First-principles data

formula & space group & theory & remark & highest phonon wavenumber at q = 0 (without LO–TO splitting) [cm-1] \\
\hline
PdGeSe3 & C2/m & r²SCAN+rVV10 & without LO-TO splitting & 312 \\
Dy1 Ni1 P1 & P6$_{3}$/mmc & r2SCAN & without LO-TO splitting & 354 \\
Ag2 Al1 S4 Sb1 & P1 & r2SCAN & without LO-TO splitting & 461 \\
Ga1 P1 Se3 Te1 & P1 & r²SCAN+rVV10 & without LO-TO splitting & 409 \\
Mg6NiCrO8 & P4/mmm & r²SCAN+U & has imaginary modes; without LO-TO splitting & 643 \\
Cs2 Pd3 Se4 & Fmmm & r²SCAN+rVV10 & without LO-TO splitting & 249 \\
Y4Ga2O9 & P21/c & r2SCAN & without LO-TO splitting & 807 \\
Fe1 O8 Pt3 & P6$_{3}$mc & r2SCAN & without LO-TO splitting & 622 \\
Cs1 H5 N2 & Pnma & r2SCAN & without LO-TO splitting & 3490 \\
ScSbSe3 & R3m & r²SCAN+rVV10 & without LO-TO splitting & 273 \\
Ba1 O4 Tl1 V1 & Pnma & r2SCAN & has imaginary modes; without LO-TO splitting & 861 \\
InVF6 & Fm-3m & r²SCAN+U & has imaginary modes; without LO-TO splitting & 666 \\
Cr1 Cu2 O4 Sc1 & P$\bar{3}$m1 & r²SCAN+U & without LO-TO splitting & 747 \\
Dy1 H6 O6 P3 & C2/m & r²SCAN+rVV10 & has imaginary modes; without LO-TO splitting & 2477 \\
F6 Mo1 Na1 & C2/m & r²SCAN+U & has imaginary modes; without LO-TO splitting & 684 \\
BaSrLaNbO6 & P222 & r2SCAN & has imaginary modes; without LO-TO splitting & 765 \\
Cs3NaPb4 & Cmcm & r2SCAN & without LO-TO splitting & 189 \\
O6 Sn1 Sr1 Te1 & P312 & r2SCAN & without LO-TO splitting & 686 \\
thallium tungstate (Tl$_{2}$WO$_{4}$) & P$\bar{3}$m1 & r2SCAN & has imaginary modes; without LO-TO splitting & 944 \\
Cu1 Eu1 S3 Tm1 & Cmcm & r2SCAN & has imaginary modes; without LO-TO splitting & 305 \\
Ba2HfZrN4 & P4mm & r2SCAN & without LO-TO splitting & 715 \\
thortveitite-type cadmium pyroarsenate & - & r2SCAN & has imaginary modes; without LO-TO splitting & 937 \\
Au1 Br6 Cu1 Rb2 & I4/mmm & r²SCAN+rVV10 & without LO-TO splitting & 284 \\
Ni2 O6 Rb2 Te1 & C2/m & r²SCAN+U & without LO-TO splitting & 643 \\
calcium metasilicate (CaSiO$_{3}$) & P2$_{1}$/m & r2SCAN & without LO-TO splitting & 1057 \\
Cr1 Cs1 P2 S7 & C2 & r2SCAN & without LO-TO splitting & 596 \\
Ca1 Ge1 O6 Pt1 & P$\bar{3}$1c & r2SCAN & without LO-TO splitting & 685 \\
CuMg9O10 & C2/m & r2SCAN & has imaginary modes; without LO-TO splitting & 663 \\
Ba3 Ca1 O8 Ti2 & P$\bar{3}$m1 & r2SCAN & has imaginary modes; without LO-TO splitting & 817 \\
AgSn2(PO4)3 & R-3c & r2SCAN & has imaginary modes; without LO-TO splitting & 1217 \\
Mn3 O14 P4 Sr1 & P2$_{1}$/c & r²SCAN+U & without LO-TO splitting & 1213 \\
olivine-type sodium tetrafluoroberyllate & - & r2SCAN & without LO-TO splitting & 861 \\